Computed values

Compound, Functional, Remark, Result
Hf18Si10.7Zr4.7O66.7 glass, r2SCAN with HSE06's shift, a learned potential made the glass, calculated Tauc-plot optical bandgap 5.514 eV; real part of the refractive index at 633 nm 1.932
amorphous Ge35Se65, r2SCAN with HSE06's shift, "a learned potential made the glass; this method failed a lab check: Tauc gap, between like materials", calculated Tauc-plot optical bandgap 1.350 eV
Al16.6Y14.6Hf7.3O61.5 glass, r2SCAN with HSE06's shift, a learned potential made the glass, calculated Tauc-plot optical bandgap 5.806 eV; real part of the refractive index at 633 nm 1.877
amorphous Al54P24Si22 oxide, r2SCAN with HSE06's shift, a learned potential made the glass, calculated Tauc-plot optical bandgap 6.617 eV; real part of the refractive index at 633 nm 1.533
Hf25.5Al15O31.5N28 glass, r2SCAN with HSE06's shift, a learned potential made the glass, calculated Tauc-plot optical bandgap 3.571 eV; real part of the refractive index at 633 nm 2.271
Si21.9Sr7.5Ge6.5O64.2 glass, r2SCAN with HSE06's shift, a learned potential made the glass, calculated Tauc-plot optical bandgap 5.748 eV; real part of the refractive index at 633 nm 1.568
Sn24.5Si3.3Al3W2.3O66.9 glass, r2SCAN with HSE06's shift, a learned potential made the glass, calculated Tauc-plot optical bandgap 2.967 eV; real part of the refractive index at 633 nm 1.962
Hf18.5La17.8O63.7 glass, r2SCAN with HSE06's shift, a learned potential made the glass, calculated Tauc-plot optical bandgap 5.445 eV; real part of the refractive index at 633 nm 2.067
Al25.1Hf8Mg4.4Si2.4O55.4N4.8 glass, r2SCAN with HSE06's shift, a learned potential made the glass, calculated Tauc-plot optical bandgap 4.968 eV; real part of the refractive index at 633 nm 1.821
Si19.9Ti7.4Ca4.6B3.5O64.5 glass, r2SCAN with HSE06's shift, a learned potential made the glass, calculated Tauc-plot optical bandgap 4.574 eV; real part of the refractive index at 633 nm 1.681
Si19.4B17.9O56.4N6.3 glass, r2SCAN with HSE06's shift, a learned potential made the glass, calculated Tauc-plot optical bandgap 6.456 eV; real part of the refractive index at 633 nm 1.496
B15.3Si14Ba12O50.5N8.2 glass, r2SCAN with HSE06's shift, a learned potential made the glass, calculated Tauc-plot optical bandgap 5.600 eV; real part of the refractive index at 633 nm 1.656
"silicon-antimony-tellurium-selenium glass (19 at.% Si, 43 at.% Sb, 10 at.% Te and 28 at.% Se)", r2SCAN with HSE06's shift, "a learned potential made the glass; this method failed a lab check: Tauc gap, between like materials", calculated Tauc-plot optical bandgap 0.675 eV
"germanium-tellurium-selenium glass (19 at.% Ge, 69 at.% Te and 12 at.% Se)", r2SCAN with HSE06's shift, "a learned potential made the glass; this method failed a lab check: Tauc gap, between like materials", calculated Tauc-plot optical bandgap 0.679 eV
Al22.2P10.6Si2.5O64.7 glass, r2SCAN with HSE06's shift, a learned potential made the glass, calculated Tauc-plot optical bandgap 6.591 eV; real part of the refractive index at 633 nm 1.588
Si30.8B3O66.2 glass, r2SCAN with HSE06's shift, a learned potential made the glass, calculated Tauc-plot optical bandgap 8.314 eV; real part of the refractive index at 633 nm 1.464